According to r²SCAN, rhombohedral CaNd6N7 (space group R-3) has a density of 7.03 g/cm³, an energy above competing phases of 40 meV/atom and a states at Fermi level of 0.55 per eV per atom. At the r²SCAN level, monoclinic Rh2In2Sn (space group P21/m) shows a density of 9.61 g/cm³, an energy above competing phases of 14 meV/atom, a cohesive energy of 4.26 eV/atom and a states at Fermi level of 0.41 per eV per atom. According to r²SCAN, cubic Li17Si12 (space group I-43m) has a density of 1.74 g/cm³, a cohesive energy of 3.08 eV/atom and a states at Fermi level of 0.202 per eV per atom. At the r2SCAN+rVV10 level, Cu2GaAlSe2S2 (space group C2) shows a density of 4.67 g/cm³, an energy above competing phases of 29 meV/atom and a cohesive energy of 4.06 eV/atom. According to r²SCAN, orthorhombic K4CuCl5 (space group Cmcm) has a density of 2.30 g/cm³, an energy above competing phases of 37 meV/atom and a cohesive energy of 3.25 eV/atom. According to r2SCAN+rVV10, orthorhombic Cu2HgSnTe4 (space group Pna21) has a density of 6.65 g/cm³, an energy above competing phases of 38 meV/atom and a cohesive energy of 2.94 eV/atom. Experiment gives Cu2HgSnTe4 (stannite, I-42m) a density of 6.76 g/cm³ (300 K, X-ray). At the r2SCAN+rVV10 level, monoclinic NbReO6 (space group P21) shows a density of 5.80 g/cm³, an energy above competing phases of 79 meV/atom and a cohesive energy of 6.12 eV/atom. At the r²SCAN level, rhombohedral Ti3Au2C2 (space group R-3m) shows a density of 9.92 g/cm³, an energy above competing phases of -10 meV/atom, a cohesive energy of 5.94 eV/atom and a states at Fermi level of 0.48 per eV per atom. At the r²SCAN level, Pd3Hg7 (space group Im-3m) shows a density of 13.05 g/cm³, an energy above competing phases of 82 meV/atom, a cohesive energy of 1.64 eV/atom and a states at Fermi level of 0.40 per eV per atom. At the r²SCAN level, BiZnReO6 (space group P21212) shows a density of 7.42 g/cm³, an energy above competing phases of 76 meV/atom and a cohesive energy of 4.71 eV/atom. At the r²SCAN level, Y3SiC (space group Cmcm) shows a density of 4.63 g/cm³, a cohesive energy of 5.55 eV/atom and a states at Fermi level of 0.361 per eV per atom. At the r²SCAN level, orthorhombic Ni3Ir2Zn4GeSb (space group Cmmm) shows a density of 10.55 g/cm³, a cohesive energy of 3.86 eV/atom and a states at Fermi level of 0.328 per eV per atom. At the r²SCAN level, tetragonal Co4VN5 (space group I-4) shows a density of 5.82 g/cm³, an energy above competing phases of 105 meV/atom, a cohesive energy of 4.90 eV/atom and a states at Fermi level of 0.46 per eV per atom. According to r²SCAN, beta-Ga2O3 (space group C2/m) has a density of 5.90 g/cm³, an energy above competing phases of -333 meV/atom and a cohesive energy of 4.88 eV/atom. When it is measured, the density is 5.9 g/cm³ (β) and the cohesive energy is 4.9031 eV per atom (β, monoclinic, 0 K). At the r²SCAN level, Hf (space group Im-3m) shows a density of 13.36 g/cm³, an energy above competing phases of 211 meV/atom and a states at Fermi level of 1.80 per eV per atom. Measurements on Hf (Im-3m) find a density of 12.61 g/cm³ (bcc, 2273 K). According to r²SCAN, trigonal Hf8Ti20Nb4CuC20S16 (space group P3m1) has a density of 6.39 g/cm³, an energy above competing phases of 62 meV/atom, a cohesive energy of 6.65 eV/atom and a states at Fermi level of 0.22 per eV per atom.